First-principles data

Crystal	System	Theory	Remark	Mean nearest-neighbor distance of Te [Å]	Displacement of Te from the lattice site [Å]	Mean nearest-neighbor distance of the replaced atom in the undoped host [Å]
P-site-doped AlP (F-43m) with 7.6×10²⁰ Te atoms per cm³ (3.12% of that sublattice)	r2SCAN cell size and shape kept as before doping, periodically spaced neutral dopants, local point group -43m	r²SCAN	not checked against measurements	2.653	0.00	2.372